First-principles data

Na2HCl [R-3m], substitutional Te impurity at the Cl site, under -0.8% of biaxial strain in the (0001) plane ({111} on the underlying cubic axes), 1 in 7 | PW91 (remark: doubtful: it includes the strain energy of another functional's geometry) | substitution energy E_sub: 4.1 eV
TaMoSe4 [P-6m2], Fe substituting for Ta, 1 in 4 | rev-vdW-DF2 (remark: doubtful) | substitution energy E_sub: 1.1 eV
La3CuGeSe7 [P6_3], substitutional P impurity at the Se site (site 1 of 3), 1 in 14 | PBEsol | substitution energy E_sub: 2.0 eV
Ge5SiN8 [Pm], substitutional C impurity at the N site (site 2 of 8), 1 in 16 | revPBE+D3(BJ) (remark: doubtful: it includes the strain energy of another functional's geometry) | substitution energy E_sub: 2.7 eV
LuGaAl2O6 [R3], substitutional Sn impurity at the Ga site, 1 in 4 | PBE (remark: doubtful) | substitution energy E_sub: 2.5 eV
Ge2SiN4 [R3m], substitutional Ga impurity at the Ge site (4-fold site), 1 in 8 | PET-OMat-S (machine-learned potential) | substitution energy E_sub: 0.6 eV
InGa2Al3P6 [Cm], Si substituting for Ga (site 2 of 2), 1 in 6 | PBE+D3(BJ) (remark: doubtful: it includes the strain energy of another functional's geometry) | substitution energy E_sub: 1.2 eV
W7Mo [C2/m], substitutional Zr impurity at the W site (site 3 of 4), 1 in 21 | r²SCAN | substitution energy E_sub: 0.0 eV
ZnN2O6 [Pa-3], substitutional Ga impurity at the Zn site, 1 in 4 | RPBE (remark: doubtful: it includes the strain energy of another functional's geometry) | substitution energy E_sub: 1.9 eV
orthorhombic PtSi [Pnma], As substituting for Si, 1 in 16 | r²SCAN | substitution energy E_sub: 1.2 eV
antifluorite Mg2Ge [Fm-3m], Cu substituting for Mg, 1 in 32 | WC (remark: doubtful: it includes the strain energy of another functional's geometry) | substitution energy E_sub: 1.3 eV
graphite (C) [P63/mmc], N substituting for C (site 1 of 2), 1 in 36 | rev-vdW-DF2 (remark: doubtful) | substitution energy E_sub: 0.7 eV
BaSrTiZrO6 [F-43m], substitutional Ta impurity at the Ti site, 1 in 4 | PBEsol | substitution energy E_sub: 0.8 eV
WTiSe2Te2 [P-6m2], substitutional I impurity at the Te site, 1 in 8 | optB88-vdW (remark: doubtful: it includes the strain energy of another functional's geometry) | substitution energy E_sub: 0.0 eV
TiRuO4 [Cmmm], substitutional In impurity at the Ti site, 1 in 4 | r²SCAN (remark: doubtful: it includes the strain energy of another functional's geometry) | substitution energy E_sub: 5.1 eV
InBr [Cmcm], substitutional Pb impurity at the In site, 1 in 12 | MACE-MPA-0 (machine-learned potential) | substitution energy E_sub: 0.2 eV
B2 AlRh, substitutional Cu impurity at the Al site, 1 in 16 | PBE | substitution energy E_sub: 1.3 eV
ScInAl2N4 [Pm], substitutional C impurity at the N site (next to 3 Al and 1 In), 1 in 16 | PBE | substitution energy E_sub: 3.7 eV
NiAl [R-3m], substitutional Au impurity at the Ni site, under +1.6% of biaxial strain in the (0001) plane ({111} on the underlying cubic axes), 1 in 16 | SevenNet-l3i5 (machine-learned potential) | substitution energy E_sub: 0.5 eV
Ge3Si [P-6m2], Ga substituting for Si, 1 in 8 | PET-OMAD-S (machine-learned potential) | substitution energy E_sub: 0.0 eV
Cd2Sn2AsP3 [C2], substitutional Zn impurity at the Cd site, 1 in 8 | PBE | substitution energy E_sub: -0.2 eV
Sb4S5Se [P1], substitutional Sn impurity at the Sb site (site 2 of 4), 1 in 12 | SevenNet-0+D3(BJ) (machine-learned potential) | substitution energy E_sub: -0.4 eV
Pb3ZrTi2O9 [P4mm], substitutional N impurity at the O site (site 6 of 6), 1 in 18 | SevenNet-0 (machine-learned potential) | substitution energy E_sub: 4.3 eV
GaInN2 [R-3m], substitutional Mg impurity at the In site, 1 in 7 | MACE-MPA-0 (machine-learned potential) | substitution energy E_sub: -2.5 eV
TiMoAl6 [P4/mmm], substitutional Sc impurity at the Ti site, under -1.2% of biaxial strain in the (001) plane, 1 in 4 | PET-OMAD-S (machine-learned potential) | substitution energy E_sub: 0.3 eV
HfTiC [Cmmm], Ag substituting for Ti, 1 in 8 | r²SCAN | substitution energy E_sub: 3.0 eV
WMoSe3Te [P3m1], substitutional Bi impurity at the W site, 1 in 4 | optB88-vdW (remark: doubtful: it includes the strain energy of another functional's geometry) | substitution energy E_sub: 3.7 eV
HfZr3CN3 [Pmmm], Ti substituting for Hf, 1 in 4 | PBEsol | substitution energy E_sub: 0.5 eV
CaGaN [P4/nmm], Zr substituting for Ca, 1 in 8 | PET-OMat-S (machine-learned potential) | substitution energy E_sub: -1.7 eV
SnPtTe4 [P2/m], substitutional In impurity at the Sn site, 1 in 4 | optB88-vdW (remark: doubtful: it includes the strain energy of another functional's geometry) | substitution energy E_sub: -0.4 eV
Ti2C [C2/m], substitutional P impurity at the C site, 1 in 12 | PBE | substitution energy E_sub: 0.6 eV
WMoTe4 [P-6m2], substitutional Sb impurity at the Te site (next to 3 W), 1 in 16 | PBE+rVV10L (remark: doubtful: it includes the strain energy of another functional's geometry) | substitution energy E_sub: 1.2 eV